DFT results

Compound; Case; Method; Remark; Result
tantalum-doped anatase TiO₂ (I41/amd), 3.12% Ti-site substitution, 9.1×10²⁰ cm⁻³; neutral dopants arranged periodically, fixed undoped r2SCAN cell, without spin-orbit interaction; r²SCAN; not checked against measurements; "shift of the valence band edge on doping (aligned at the host's cores) -0.050 eV; spectral weight kept by the valence band edge 99 %; share of the valence band edge on Ta 0.1 %; shift of the conduction band edge on doping (aligned at the host's cores) 0.018 eV; spectral weight kept by the conduction band edge 99 %; share of the conduction band edge on Ta 1.3 %"
GaN (P63mc) with Cl on 2.78% of the N sites (1.2×10²¹ cm⁻³); periodic array of neutral dopants, at the undoped r2SCAN lattice, no spin-orbit coupling; TASK on r²SCAN geometries; not checked against measurements; "shift of the valence band edge on doping (aligned at the host's cores) -0.089 eV; spectral weight kept by the valence band edge 94 %; share of the valence band edge on Cl 0.3 %; shift of the conduction band edge on doping (aligned at the host's cores) -0.188 eV; spectral weight kept by the conduction band edge 96 %; share of the conduction band edge on Cl 0.6 %"